1. IrCo3 (Pm-3m), keeping the TaCo3 lattice: AM05 total magnetic moment per atom 1.10 μB/atom
2. InGa2N3 (Cmc2_1): LDA theoretical direct band gap 1.020 eV